formula & space group & case & method & remark & result \\
\hline
Ge1 Si3 & P-4m2 & Ag$_{Si}$, chemically ordered alloy, 2g lattice site, coordination shell of 2 Si and 2 Ge with mean radius 2.38 Å & HSE06 & this method missed its lab check & highest stable charge 1 e; lowest stable charge -1 e \\
amorphous SiO$_{2}$ with 4.1 OH groups/nm² & - & N atom (in C10H31N5Ta; bonded to H, 2 C and Ta) of reacted Ta(NMe2)5 (turned into C10H31N5Ta (with H from the slab, on O)), coverage 0.69 × 10¹⁴ cm⁻² & r²SCAN on r²SCAN+rVV10 geometries & one small patch, and a learned potential made the glass; the surface is metastable, as it has a lower form; other products may be lower & Bader charge of N (ground state) -1.18 e; Bader charge of N (with the core hole, counting its charge) -1.17 e; adsorbate's gain of Bader electrons with the core hole (which overstates the charge transfer) 0.05 \\
hydroxyl-covered monoclinic HfO$_{2}$(-111) with OH densities of 2.3 nm⁻² (terminal) and 2.3 nm⁻² (bridging) & - & F atom (bonded to C; one of 5 alike) of intact adsorbed hexafluoroacetylacetone (enol), coverage 0.76 × 10¹⁴ cm⁻² & r²SCAN+rVV10 & at best metastable, as a reacted form is lower; a bond of the surface opens & bond length F-C 1.35 Å; height above the adsorbate-free surface's top heavy atom 2.8 Å \\
a-In–Ga–Zn–O with cation ratio In:Ga:Zn = 1:1:2 & - & O atom (bonded to 1 Ga and 2 Zn; 2.60 Å from the defect) at an O vacancy holding two H (charge 0; as two H on metals; the missing O was bonded to 2 In and 2 Zn; nearest metals Zn at 1.8 Å, In at 2.2 Å, In at 2.4 Å, Zn at 3.0 Å and Ga at 3.4 Å) & HSE06 on r²SCAN geometries & such values missed their lab check; a learned potential made the glass; the sign means little, as η is near 1 & quadrupole coupling C_Q of ¹⁷O 3.63 MHz \\
the gas-phase dissociative ionization e⁻ + CBr2I2 → CBr2I⁺ + I + 2 e⁻ & - & - & CCSD(T)//ωB97X-D3(BJ) & - & thermochemical threshold energy at 0 K 9.30 eV \\
Si(110), with one F on each top Si atom & - & etch step (*Si)(*SiF)2SiF + MeOH(g) → (*Si)(*SiF)2Si(OCH3) + HF(g) (MeOH replacing F), 1.25 nm² cell & HSE06-D3(BJ)//r²SCAN+rVV10 & its k-points omit Γ, so the gap may be too wide & lowest unoccupied level of the slab (after the step, with any gaseous product gone, relative to vacuum) -4.48 eV \\
CH$_{2}$CHCHCCH$_{2}$ on the Ni/Si-terminated NiSi(010) surface (b < a < c setting) & - & - & rev-vdW-DF2 & this method missed its lab check & adsorption energy (negative if bound) -3.38 eV; formation energy (against CH4(g) and H2(g)) 3.80 eV \\
3C-SiC & - & Au$_{i}$, 1×10²⁰ cm⁻³ of defects in the +1 charge state, neglecting phonon-carrier scattering & PBEsol (partly with r²SCAN force constants) + T-matrix and Boltzmann transport & the same calculation in r2SCAN missed its lab check on dopants that give free carriers; the defect's scattering is probably a little low; from a small supercell, whose images affect the defect strongly & lattice thermal conductivity at 300 K (free paths limited by boundaries to 20 nm) 25.4 W/(m K); lattice thermal conductivity at 300 K (free paths limited by boundaries to 100 nm) 49.9 W/(m K); lattice thermal conductivity at 300 K (free paths limited by boundaries to 1000 nm) 74.1 W/(m K) \\
H$_{3}$PO$_{4}$-induced splitting of Ge(OH)$_{2}$F-OGe(OH)$_{3}$ (GeO$_{2}$ model cluster) at its Ge–O bond under aqueous conditions & - & with 3 extra explicit water molecules and 1 M etchant, via an associative route & r²SCAN-D4/SMD//B3LYP-D4 & this method missed its lab check & Gibbs energy barrier at 25 °C (largest rise from the reactants or any minimum reached first) 45.0 kJ/mol; log10 of the Eyring rate per bond in s⁻¹ (25 °C, 1 mol/L of etchant) 4.9 \\
adlayer of Cp on Sc/Si-terminated ScSi(010) (axes c < a < b) & - & simulation cell of 1.6 nm² in the surface plane & optB88-vdW//rev-vdW-DF2 & not checked against measurements; at best metastable in rev-vdW-DF2; a forced packing, past saturation & mean formation energy per adsorbate (6.9 per nm², against CH4(g) and H2(g)) 6.03 eV \\
the gas-phase reaction SrH2 → SrH + H & - & - & PBE0-D3(BJ) & - & Sr-H distance to the leaving ligand in the reactant 2.156 Å; total Wiberg-Mayer bond order to the leaving ligand 0.50; relaxed force constant of the bond that breaks 82 N/m; Bader charge on the leaving ligand in the reactant -0.75 e; electronic dissociation energy to unrelaxed fragments 228 kJ/mol \\
gaseous RuOF4⁻ & - & doublet, anion of: tetrafluorooxoruthenium & B2GP-PLYP-D3(BJ)//ωB97X-D3(BJ) & a ground state's spin is unsure & electronic energy of the quartet relative to the doublet 0.10 eV \\
a-In–Ga–Zn–O with cation ratio In:Ga:Zn = 1:3:6 & - & O vacancy holding one H (charge 0; as H on metal; the missing O was bonded to 1 Ga and 3 Zn; nearest metals Zn at 1.5 Å, Ga at 2.1 Å, Zn at 2.6 Å, Zn at 3.1 Å and Ga at 3.2 Å) & r2SCAN & not checked against measurements; a learned potential made the glass; this form is never the stable one in HSE06 & standard deviation of the whole ESR pattern from In, Ga and H hyperfine splittings 63.1 mT; standard deviation of the whole ESR pattern from In, Ga and H hyperfine splittings (without the nucleus that adds most) 40.5 mT; participation ratio of the spin (as a share of a cell of about 150 atoms) 0.054 \\
bare TiN(100) & - & reaction Ru(EtCp)2 → C14H17Ru* + H* (by C-H scission, on the surface's metal atoms; Ru(EtCp)2 = bis(ethylcyclopentadienyl)ruthenium) at a full inhibitor layer of bis(dimethylamino)dimethylsilane (bound by SiMe2(NMe2)2 → SiC4H12N* + C2H6N*; 1.1 per nm²), less one molecule per cell,, 1.78 nm² cell, gas at 10 Pa & transition-state theory on rev-vdW-DF2//r²SCAN+rVV10 & not checked against measurements; assumes that the H is carried off; from a constrained structure, not a true saddle; with estimated vibrations & log10 of the net rate per site in s⁻¹, ignoring competing reactions (150 °C) -4.2; log10 of the net rate per site in s⁻¹, ignoring competing reactions (250 °C) -3.6; log10 of the net rate per site in s⁻¹, ignoring competing reactions (350 °C) -3.1 \\
the gas-phase reaction MoOF2 → MoOF + F & - & - & optB88-vdW//PBE0-D3(BJ) & - & reaction enthalpy at 298 K 568.8 kJ/mol \\
aqueous-phase scission of the yttrium–oxygen bond in Y(OH)$_{2}$(H$_{2}$O)-OY(OH)$_{2}$(H$_{2}$O) (a molecular model for Y$_{2}$O$_{3}$) by H$_{2}$O$_{2}$ (whose oxygen–oxygen bond stays intact) & - & 3 added explicit waters, c(etchant) = 1 mol/L, via initial addition of the new group to the metal & r²SCAN-D4/SMD//B3LYP-D4 & this method missed its lab check; the metal has fewer neighbors than in many solids, so may react far more easily than its film; the metal may hold too few waters; ωB97M-V's barriers on metals are below measured ones; forms with a further bridge, which can be much lower, were left out & Gibbs energy barrier at 25 °C (largest rise from the reactants or any minimum reached first) 45.9 kJ/mol; log10 of the Eyring rate per bond in s⁻¹ (25 °C, 1 mol/L of etchant) 4.8 \\
amorphous Al2O3 between Pt(111) electrodes & - & Al atom (bonded to 3 O at 1.80 to 1.86 Å and 2 Pt at 2.45 to 2.83 Å; 2.2 Å into the amorphous Al2O3 from the electrode's outer plane) in a stack & r²SCAN ΔSCF & atoms' shifts narrowly missed their lab check; one small model of the interface; the shift's zero is unsure by a few tenths of an eV; the frozen core made Al's shifts 12% off in test molecules & core-level Al 2p binding-energy shift (relative to the mean line 3 to 5.5 Å from the metal in the amorphous Al2O3) -0.33 eV \\
IrSi (iridium silicide) & Pnma & N interstitial migration & RPBE on rescaled r²SCAN geometries & not checked against measurements; reaching this path from the most stable site may cost more & migration barrier for diffusion along [010] (without zero-point energy) 1.12 eV; migration barrier for diffusion along [010] (with zero-point energy from r2SCAN) 1.08 eV \\
In-site-doped In$_{2}$O$_{3}$ (Ia-3) with [Zr]/([Zr] + [In]) = 3.12% (9.5×10²⁰ cm⁻³) & - & uncharged dopants in a regular array, each next to 6 oxygen atoms, r2SCAN lattice as before doping, point symmetry 2 at the dopant, SOC ignored & r2SCAN & not checked against measurements; another form is close in energy, and other methods may prefer it & band velocity relative to the undoped band's (corrected for the array's band folding, at the Fermi surface) 0.97; spectral weight kept by the unfolded band (at the Fermi surface) 98 %; share of the band on Zr (at the Fermi surface) 0.4 %; share of the band on the replaced atom before doping (at the Fermi surface) 1.7 % \\
surface V_Ti on TiSi(001) (FeB prototype, Si/Ti termination) & - & bulk-truncated surface, most stable termination & PBEsol & the same calculation in r2SCAN missed its lab check on pure metals' adatoms; this ideal face wouldn't be stable in equilibrium & migration barrier (along [010]) 1.76 eV; activation energy of diffusion, formation plus migration (along [010], stoichiometric crystal at 300 °C) 2.62 eV \\
Mo/GaSe monolayer with one upper-face Se monovacancy (one Mo atom, no substrate) & - & - & HSE06+rVV10 on r²SCAN+rVV10 geometries & not checked against measurements; the top is a crossing of two electronic states; leaving the opening costs more & barrier to pass through the sheet from its deepest site 4.12 eV \\
the gas-phase dissociation Al(dmae)⁺ → Al + dmae⁺ (rearranged) & - & dmae: 2-dimethylaminoethoxo & ωB97M-V//ωB97X-D3(BJ) & not checked against measurements & dissociation energy at 0 K 3.29 eV \\
Ru(0001) with a terrace F coverage of 1.0 nm⁻² & - & etch step *Ru + *F → RuF(g) (the Ru is an adatom, and takes F from the terrace), lateral cell area of 1.01 nm² & r²SCAN+rVV10 & the open-shell product is less sure & zero-point correction to the reaction energy (to the separated products) -0.04 eV \\
gas-phase reaction BCl → B + Cl & - & - & a collision-limit estimate on ωB97M(2)//PBE0-D3(BJ) & not checked against measurements & log10 of an upper bound on the high-pressure rate constant in s⁻¹ (200 °C) -40.9; log10 of an upper bound on the high-pressure rate constant in s⁻¹ (300 °C) -31.0; log10 of an upper bound on the high-pressure rate constant in s⁻¹ (400 °C) -24.1 \\